Computed values

Calculations on MnFe5GeGa (space group Amm2) (+1.5% uniaxial strain along [010]) with LDA yield a calculated bandgap energy of 0.00 eV.
Calculations on tetragonal AuAlSnSe4 (space group I-4) with HISS yield a calculated bandgap energy of 1.96 eV.
Calculations on C5Cl3MnO5Sn (space group P21/c) (+1% biaxial strain in the (001) plane) with HSE06 yield a calculated bandgap energy of 4.68 eV.
Calculations on C14 PuOs2 with PBEsol yield a calculated bandgap energy of 0.00 eV.
With HSE12s, we obtain for cubic Ti6RhPd (space group Pm-3) a calculated bandgap energy of 0.00 eV.
With r2SCANh, we obtain for monoclinic SrTi3O7 (space group P21/m) a calculated bandgap energy of 3.71 eV.
With SCAN, we obtain for cubic NiSeTe (space group P213) (at p = 7.5 GPa) a calculated bandgap energy of 0.00 eV.
With HSE06, we obtain for TiCrSb (space group Pnma) (remark: doubtful) a calculated bandgap energy of 0.00 eV.